Calculated properties

Crystal & Symmetry & Case & Theory & Remark & Result & measured \\
\hline
YAl3N4 & Cm & B on N's site, an ordered alloy, on the 2a site with 2 Al + 2 Y neighbours at a mean 1.99 Å, in the growth that favours it most, with chemical potentials relative to the elements of -0.57 eV for B and -2.89 eV for N & r2SCAN with HSE06 band edges & the host itself is unstable; the chemical potentials are unsure; an unsure finite-size correction; not checked against measurements & charge-state +6 formation energy (E$_{F}$ at the VB maximum) -4.82 eV; charge-state +4 formation energy (E$_{F}$ at the VB maximum) -4.37 eV & - \\
bare α-quartz SiO2(0001), closed by siloxane bridges & - & recoil ejection of O from the surface, topmost O, bonded to 2 Si atoms of the slab, initial velocity along the outward normal, 1.44 nm² supercell, T = 0 K & RPBE on r2SCAN geometries & not checked against measurements & energy cost of removing a neutral oxygen atom with all atomic positions fixed 8.29 eV & - \\
IrO2 & P42/mnm & - & RPBE on rescaled r2SCAN geometries & - & enthalpy of formation -0.58 eV/atom & formation enthalpy -242.7 kJ/mol (298.15 K) \\
bare Ru(0001) & - & one impact of a neutral 5 eV H atom, incident along the normal, aimed at a point 0.1 Å from the highest Ru atom, on a line that passes 0.10 Å from Ru at the top and 1.48 Å from Ru 2.0 Å below the top, slab at 0 K, at the moment of the greatest force on the projectile & r2SCAN+rVV10 on r2SCAN geometries & not checked against measurements; one trajectory, not a mean; leaves out the loss to the electrons, which may be larger & potential energy V (zero for the slab at rest with the projectile far away) 4.91 eV & - \\
wurtzite-type CoO(0001) surface with a bridging OH coverage of 5.7 nm⁻² (model of the native oxide of Co) & - & reaction MoCl5 → MoCl5* (between the inhibitors) at a full inhibitor layer of aniline (bound by aniline + OH* → C6H6N* + H2O; 3.6 per nm²), simulation cell cross-section 1.40 nm² & HSE06-D3(BJ)//r2SCAN+rVV10 & not checked against measurements & energy change of reaction from isolated reactants to adsorbed products -2.77 eV & - \\
4H-SiC & - & F atom occupying a C lattice site adjacent to a Si vacancy, 4H structure, spin-1 center with net charge +1, h site of the Si sublattice and k site of the C sublattice, roughly Cs symmetry & HSE06 & such values missed their lab check; not corrected for spin contamination; values under 150 MHz may be the supercell's & spin-spin contribution to the zero-field splitting D 1942 MHz; magnitude of the transverse zero-field splitting from dipolar spin-spin coupling alone 32 MHz & - \\
SiH$_{4}$* → SiH$_{3}$* + H* on Mo(110) precovered with 1.7 (CH$_{3}$)$_{3}$CN/nm² & - & cell cross-section 1.75 nm^2 & optB88-vdW//rev-vdW-DF2 & not checked against measurements; an adsorbed state may be short-lived; it may split as it lands & ΔE of reaction with adsorbates at infinite separation -0.38 eV & - \\
h-BN-like GaN with 16.7% Nd substitution on the cation sublattice, layers constrained to be planar & - & 0 GPa, Ga$_{40}$Nd$_{8}$N$_{48}$ quasirandom supercell, single configuration & HSE06 on r2SCAN+rVV10 geometries & not checked against measurements & E − E$_{wz}$ 393.2 meV per formula unit & - \\
elementary step CHCHCHCHCHO* + * → CCHCHCHCHO* + H* on Ni(111) & - & - & rev-vdW-DF2 & this method missed its lab check & activation energy from the adsorbed reactant 0.63 eV & - \\
amorphous In-Ga-Zn oxide (In:Ga:Zn = 2:1:2) & - & - & DD-RSH-CAM (Thomas-Fermi range) & a learned potential made the glass; this method's gaps are too wide, to judge by measurements; larger cells give narrower gaps & calculated bandgap with tail states included 3.98 eV & - \\
SiHN(C(CH$_{3}$)(NCH$_{3}$))(CH$_{3}$)* on NiSi$_{2}$(111) (Si-terminated) & - & - & rev-vdW-DF2 & - & Si-H bond length of the adsorbed species 1.50 Å & - \\
the gas-phase dissociation WCpH2 → WH2 + Cp & - & - & PBE0-D3(BJ)//ωB97X-D3(BJ) & not checked against measurements; a ground state's spin is unsure & bond strength (BDE, 0 K) 4.17 eV & - \\